First-principles data

Task: estimate the r2SCAN result for IrPt₃ (P4/nmm).
Answer: atomic volume 15.0 Å³ per atom

Task: estimate the r2SCAN result for PuV₄N₄ (I4/m).
Answer: atomic volume 10.7 Å³ per atom

Task: estimate the r2SCAN result for MgRhCuIn (F-43m).
Answer: atomic volume 15.7 Å³ per atom

Task: estimate the r2SCAN result for ScHf2Pt2 (P4/mbm).
Answer: atomic volume 19.5 Å³ per atom